Calculated properties

According to LDA, a neutral Sc-on-Al antisite in Y2ScAlN4 [I-4] (40-atom cell) has a computed largest energy gap near the Fermi level of 1.985 eV and a computed electronic gap between occupied and empty levels of 1.985 eV. According to HSE06, Ru substituting for In (11-fold site) in Ni2In3 [P-3m1] (1 in 18) has an electronic density of states near the Fermi level (within about 0.4 eV) of 0.333 states/eV per atom. At the r²SCAN+rVV10 level, the (100) surface of LaNiRuGe2 [I-4m2] (10.2 Å film) shows an electronic density of states near the Fermi level (within about 0.2 eV) of 0.431 states/eV per atom. According to LDA, a neutral Cu vacancy defect in YCu2Ga2 [I4/mmm] (25-atom cell, chemical potentials of the pure elements) (remark: doubtful: it includes the strain energy of another functional's geometry) has a ΔEf of 1.0 eV. According to LDA, a neutral B vacancy in Mg2ZnBN3 [P63/mmc] (42-atom cell, from the pure elements) (remark: doubtful: it includes the strain energy of another functional's geometry) has a ΔEf of 5.6 eV. According to r2SCAN, the (110) surface of AuAg4 [I4/m] (13.6 Å film) has a mean NN distance of 2.842 Å, a height difference between the highest and lowest nuclei in the film of 12.53 Å and a minimum atomic pair distance r_min of 2.783 Å. According to HISS, Ni8N (111) [Fm-3m] (thickness t = 12.3 Å) has a magnetization M of 0.7 μ_B/atom. According to PBEsol, TaRhNiCu [I-4m2] has a B0 of 242 GPa. At the PBEsol level, the (100) surface of CaRhPtGa2 [P4/nmm] (4.2 Å film) (remark: doubtful) shows an electronic density of states near the Fermi level (within about 0.2 eV) of 0.505 states/eV per atom. At the LDA+SOC level, a neutral Al vacancy defect in PuAl3 [Pm-3m] (simulation box of 32 atoms) (remark: not the ground state) shows an electronic density of states near the Fermi level (within about 0.4 eV) of 1.481 states/eV per atom, a net magnetic moment of the simulation cell (spin only) of 36.73 μ_B, a maximum atom-resolved spin moment of 4.412 μ_B and a maximum absolute local orbital moment of 2.393 μ_B. According to PET-OMAD-S (machine-learned potential), Pd substituting for Ag in SrAgSi [I-4m2] (substituted fraction x = 1/10) has a ΔE_sub of -0.9 eV. According to EV93, NiTi2O5 (001) [Cmcm] (thickness t = 4.9 Å) has an electron affinity (EA) of 3.2 eV.